First-principles data

According to r²SCAN, a phosphorus interstitial (Pᵢ) in Ta₂Nb₃ (#69) has an excess volume of the cell with one added P atom over the pristine cell of 21.2 Å3 and a ΔM_tot of the cell on adding one P atom of 0.00 μB.

At the r²SCAN level, a phosphorus interstitial (Pᵢ) in wolframite-type ScNbO₄ shows an excess volume of the cell with one added P atom over the pristine cell of 16.6 Å3 and a ΔM_tot of the cell on adding one P atom of 3 μB.

According to r²SCAN, a phosphorus interstitial (Pᵢ) in low tridymite (SiO₂) (#9) has an excess volume of the cell with one added P atom over the pristine cell of 34.8 Å3 and a ΔM_tot of the cell on adding one P atom of 1 μB.

At the r²SCAN level, interstitial P in La2Sc2O5 (Imma) shows an excess volume of the cell with one added P atom over the pristine cell of 26.8 Å3 and a ΔM_tot of the cell on adding one P atom of 1 μB.